gas-phase dissociative electron attachment e⁻ + BCl2(NMe2) → BCl(NMe2) + Cl⁻ by B2GP-PLYP-D3(BJ)//ωB97X-D3(BJ) (remark: not checked against measurements) => thermochemical threshold energy at 0 K 1.57 eV
formation of the RuO⁺/OH⁻ ion pair in electron collisions with free RuO(OH) molecules by r2SCAN-D4//ωB97X-D3(BJ) (remark: not checked against measurements; a ground state's spin is unsure) => thermochemical threshold energy at 0 K 11.07 eV